DFT results

hydroxylated α-Al₂O₃(0001) surface with 15.3 bridging OH groups per nm², Cl atom (in Cl3Ta; bonded to Ta) of the adsorbed product of the step O-H* + O-TaCl4* → (O)2TaCl3* + HCl (earlier: TaCl5 binds at O-H and loses Cl as HCl), coverage = 0.73/nm2 by PBEsol ΔSCF on r2SCAN+rVV10 geometries (remark: not checked against measurements; the product may have lower forms) → core-level Cl 2p3/2 binding-energy shift (relative to Cl bonded to Ta in gaseous TaCl5, a mean over 5 such atoms) -2.74 eV
InP, C–P defect pair (C_P–P_In), charge +1, C3v symmetry, local vibrational mode: the 6th highest of 8 found about its light atoms, mostly of atoms other than the defect's P and C, 2-fold degenerate, in a phonon gap by r2SCAN meta-GGA (remark: further local modes may be missing) → share of the mode's kinetic energy (on a P 2.33 Å from the defect's P, the highest in share of 3 such) 0.28, share of the mode's kinetic energy (on a P 2.33 Å from the defect's P, the 2nd highest in share of 3 such) 0.28, share of the mode's kinetic energy (on a P 2.33 Å from the defect's P, the 3rd highest in share of 3 such) 0.28
β-Ga₂O₃ in C2/m, Li–Si defect pair (Li_Ga–Si_Ga), charge 0, spin 1/2, on the Ga site with 4 O at a mean 1.84 Å and the Ga site with 4 O at a mean 1.84 Å, about C1 symmetry, nucleus: Li with 4 O at 1.86 to 1.99 Å, part of the defect, 1.99 Å from the atom with the most spin by HSE06 hybrid DFT → principal ⁷Li hyperfine value (smallest in size) 2.38 MHz, principal ⁷Li hyperfine value (middle in size) -5.28 MHz, principal ⁷Li hyperfine value (largest in size) -6.11 MHz
amorphous Ga-Zn-O with Ga:Zn = 5:1, Zn atom (neighbours O at 1.93, 1.97, 2.03 and 2.05 Å; nearest metal Ga at 3.04 Å), pristine, quenched model 4 by LAK ΔSCF on r2SCAN geometries (remark: not checked against measurements; a learned potential made the glass) → core-level Zn 2p binding-energy shift (relative to its element's mean in the defect-free film) -0.35 eV
AlAs, P in an interstitial position (Pᵢ), q = -1, n_def = 1 × 10²⁰ cm⁻³, no scattering by free carriers by PBEsol (partly with r2SCAN force constants) + T-matrix and Boltzmann transport (remark: the same calculation in r2SCAN missed its lab check on dopants that give free carriers; the defect's scattering is probably a little low; from a small supercell, whose images affect the defect strongly) → lattice thermal conductivity at 300 K (with only the defect's force-constant change, as if it had no mass) 25.4 W/(m K)
La-substituted polar orthorhombic ZrO₂ with La on 12.5% of cation sites and 3.12% of the O sites vacant to compensate it, -2% biaxial strain relative to the polar phase's (001) plane, lowest-energy orientation for this phase, one Zr₂₈La₄O₆₂ SQS cell by r2SCAN+rVV10 (remark: the best-oriented polar phase is strongly distorted) → effective coordination number of La 7.3, mean bond length of La 2.420 Å, effective coordination number of Zr 6.5, mean bond length of Zr 2.135 Å, effective coordination number of O 3.3, mean bond length of O 2.150 Å
the reaction Ni(dmap)2* → Ni(dmap)* + dmap* on Ni/Si-terminated NiSi(111) precovered with 2.6 H per nm², 1.54 nm² cell, dmap: 1-dimethylamino-2-propoxide by rev-vdW-DF2 → Ni-O distance in the transition state (breaking bond) 2.73 Å, magnitude of the transition state's imaginary frequency (rigid slab) 83 cm-1, net Bader charge on the adsorbate in the transition state -1.70 e, zero-point correction to the forward barrier -0.02 eV
an extra Be atom in amorphous Ir45Ta55, relaxed from the largest voids, mean over sites by r2SCAN meta-GGA (remark: this method missed its lab check; a learned potential made the glass; single hops understate the barrier to diffusion) → barrier of the easiest single hop 1.34 eV
Ag in Fm3̄m, Pt substituting for Ag at the (111) coherent twin boundary by r2SCAN (VASP) → relaxation volume (far from the fault) -8.4 Å³
F on O's site in amorphous InGaZnO4 (cooled at 3 K/ps), at an O site originally bonded to Ga at 1.85 Å, Zn at 1.97 Å, Zn at 2.14 Å, In at 2.21 Å by HSE06 (relaxed in HSE06) (remark: a learned potential made the glass; not checked against measurements; one site in one model) → Fermi level, counted upwards from the conduction band minimum, at which the ion takes two electrons and parts into a neutral O vacancy and a distant ion (charge +1) 0.69 eV
otherwise H-terminated Si(110), band of the Si-H stretch of SiH bonded to three Si (mixed with the Ge-H stretch of GeH3 bonded to Si; 3 modes per cell) at the reacting site after the step Ge2H6(g) → GeH3* + GeH3* (at two bonded surface atoms (bare Si and bare Ge)), 1.3 nm² supercell by GGA-PBEsol (remark: the product may have lower forms) → harmonic wavenumber (intensity-weighted mean) 2087 cm-1
O vacancy near the amorphous Y₂O₃/amorphous SiO₂ interface, distance to interface 1 = 2.7 Å, in a-Y₂O₃, Y coordination number 4 by r2SCAN meta-GGA (remark: one site in one model; the glass itself may hold the carrier; the same calculation in HSE06 missed its lab check) → transition level above valence band of amorphous Y2O3 (0/-1) 3.63 eV